Calculated properties

HSE06 on r2SCAN geometries predicts that a single interstitial Mo atom in a-Sc2O3 (in charge state +4, mean value across supercells) (remark: not checked against measurements; a learned potential made the glass; a lower path may be missing) has a ΔE‡ for 10 Å migration from the lowest-energy site of 5.57 eV.
DFT-r2SCAN predicts that an O atom (bonded to 3 In and 1 Ga; 3.62 Å from the defect) at an O vacancy (charge 0; the missing O was bonded to 3 In and 1 Zn; nearest metals In at 1.9 Å, In at 2.2 Å, Zn at 2.5 Å, In at 2.6 Å and Ga at 3.2 Å) in amorphous In-Ga-Zn oxide (In:Ga:Zn = 4:1:1) (remark: such values missed their lab check; a learned potential made the glass) has an electric quadrupole coupling constant C_Q of the O-17 nucleus of 2.67 MHz and an asymmetry parameter η of the electric field gradient tensor of 0.23.
PBE0-D3(BJ)/SMD//B3LYP-D4 predicts that the aqueous cleavage of the Si-O bond of Si(C(CH3)3)(OH)2-OSiH3 (a cluster model of a low-k film or a silane's monolayer) by water (helped by H3PO4) (3 further explicit waters, etchant at 1 mol/L, associative path) (remark: this method missed its lab check; the change with temperature is unreliable) has a log10 of the per-bond transition state theory rate in s⁻¹ at 80 °C in 1 M etchant of -6.4 and a log10 of the per-bond transition state theory rate in s⁻¹ at 160 °C in 1 M etchant of -4.9.
optB88-vdW on rev-vdW-DF2 geometries gives an ordered monolayer of the alcohol C4H10O (R-OH → RO* + H*, R = butyl, H* on a surface anion) on clean AlN(10-10) surface (grafting density 2.59 molecules/nm², 2 per simulation cell) (remark: this kind of calculation missed its lab check; such changes were mostly too negative) a ΔΦ (vacuum level shift, no band bending) of -1.14 eV.
r2SCAN on r2SCAN+rVV10 geometries predicts that the reaction Si-O + CH3OH → Si-OCH3 + H-O of one molecule with one Si-O bond in organosilicate glass (SiCOH) with CH2 as a quarter of its bridges (modelled as Si32C16O48H32) (at one 1.62 Å bond picked as typical, with the attacked Si bonded to 4 O, and the leaving O to 2 Si at an angle of 128° to the bond) (remark: not checked against measurements; the glass is a bond-switching model) has an energy of the pre-reaction complex relative to the gas-phase molecule and the bare glass of -0.24 eV.
r2SCAN+rVV10 predicts that the ligand transfer F* + SiCl4 → Cl* + SiFCl3, which hands Cl to a top Mg atom (originally bonded to 5 F) on MgF2(110) (1.58 nm² cell) (remark: this method missed its lab check on barriers; a more strongly bound state lies off this path) has an overall barrier including desorption (largest rise from any state to a later one) of 0.70 eV.
B2GP-PLYP-D3(BJ)//ωB97X-D3(BJ) gives the gas-phase dissociative electron attachment e⁻ + TeMe(OSiMe3) → Te(OSiMe3) + CH3⁻ (remark: not checked against measurements) a thermodynamic energy threshold E_thr at 0 K of 2.22 eV.
r2SCAN molecular dynamics predicts that the recoil ejection of SiHCl2 from the surface of hydrogen-terminated Si0.5Ge0.5 (100)-(2×1) with singly capped dimer atoms, modified by adding 4.9 × 10¹⁴ cm⁻² of HCl (single trajectory, recoil energy 2.918 eV, whole SiHCl2 group kicked along the outward surface normal, 1 Si–Ge bond to the surface, group's Si atom 2.42 Å below the topmost atom, 1.22 nm² cell, 0 K) (remark: may be off, as the trajectory didn't conserve energy well) has a maximum atomic displacement in the slab as the SiHCl2 clears the surface of 0.52 angstrom.
DFT-r2SCAN gives an O atom (bonded to 2 Ga and 2 Zn; 2.84 Å from the defect) at interstitial H (charge -1; as a hydroxyl; nearest metals Zn at 2.4 Å, Ga at 2.4 Å, Ga at 2.6 Å, Ga at 2.8 Å and Zn at 3.1 Å) in amorphous 1:3:6 indium-gallium-zinc oxide (remark: not checked against measurements; a learned potential made the glass; metals trap two of the electrons, and in HSE06 such forms are almost never as stable as charge +1; without the cell's charged background, about 0.2 eV higher per unit of positive charge; with the core hole its sign may differ) an initial-state chemical shift of the O 1s binding energy from its mean in the defect-free film of 0.72 eV and an initial-state contribution to the O 1s binding energy shift, referenced to the same atom with no defect present of -0.11 eV.
DFT (LDA) gives Al,Mo-codoped polar orthorhombic HfO2 (Pca2₁) with 12.5% Al and 6.25% Mo on the cation sites (no applied stress, random alloy modelled by one Hf26Al4Mo2O64 SQS, single-domain, axis convention: 1 the longest axis, 3 parallel to P on the fluorite-referenced branch) (remark: not checked against measurements) a piezoelectric modulus e33 of -2.07 C/m2, a piezoelectric modulus e31 of -2.74 C/m2, a piezoelectric modulus e32 of -2.03 C/m2, a piezoelectric modulus e15 of -0.52 C/m2 and a piezoelectric modulus e24 of 0.60 C/m2.
r2SCAN on PBEsol geometries predicts that randomly distributed substitutional Hf on Mo sites in molybdenum (#229) (12.0 defects per 100 lattice sites) has a rough proportion of the projected density of states (PDOS) at the Fermi energy due to molybdenum of 90 % and a rough proportion of the projected density of states (PDOS) at the Fermi energy due to hafnium of 10 %.
TASK on r2SCAN geometries gives cubic BN (F-43m) doped with O on 3.12% of the N sites (2.7×10²¹ cm⁻³) (periodic dopants in the neutral charge state, lattice vectors of the r2SCAN-relaxed undoped host, spin-orbit effects omitted) (remark: not checked against measurements) a spectral weight of the band crossing EF after unfolding of 61 %, an O contribution to the band at the Fermi level of 7.5 % and a host band weight on the substitution site before doping (at the Fermi surface) of 1.2 %.
HSE06 ΔSCF on r2SCAN geometries predicts that an In atom (with a share of the trapped electrons; neighbours O at 2.11, 2.16, 2.24 and 2.26 Å; nearest metal In at 2.98 Å; 3.97 Å from the defect) at interstitial H (charge -1; as a hydroxyl; nearest metals Zn at 2.7 Å, In at 2.7 Å, Zn at 2.8 Å, Zn at 3.1 Å and Zn at 3.1 Å) in indium zinc oxide (amorphous, 1 In per 2 Zn) (remark: not checked against measurements; a learned potential made the glass; it may ionize in a larger cell; metals trap two of the electrons, and in HSE06 such forms are almost never as stable as charge +1; includes a lasting rearrangement of the glass; without the cell's charged background, about 0.2 eV higher per unit of positive charge) has an In 3d XPS binding energy shift vs. the mean over In atoms in the defect-free film of -0.48 eV.
CCSD(T)//ωB97X-D3(BJ) gives the exchange reaction HfI4(g) + Ga(CH3)3(g) → Hf(CH3)I3(g) + Ga(CH3)2I(g) (remark: not checked against measurements) an enthalpy of reaction at 298 K of 20.9 kJ/mol.
r2SCAN ΔSCF on r2SCAN+rVV10 geometries gives a C atom (bonded to 3 H and N; one of 2 alike) of intact adsorbed HNMe2 on F-terminated monoclinic HfO2(001) (7.6 bridging F/nm²) (coverage = 0.95/nm2) (remark: not checked against measurements; one of several forms of this termination; the surface is metastable, as it has a lower form) a ΔEB(C 1s) vs. C bonded to 3 H and N in gas-phase HNMe2 of 0.06 eV, an initial-state part of the C 1s shift (relative to C bonded to 3 H and N in gaseous HNMe2) of 1.32 eV and a final-state (screening) part of the C 1s shift (relative to C bonded to 3 H and N in gaseous HNMe2) of -1.26 eV.
ωB97X-D3(BJ) gives the gas-phase abstraction Ru(C2H5)Cp(CO)2 + O → Ru(CH3CH)Cp(CO)2 + OH a ΔrS(298 K, 1 bar) of 36.5 J/(mol K) and a zero-point energy difference (products minus reactants) of -15.7 kJ/mol.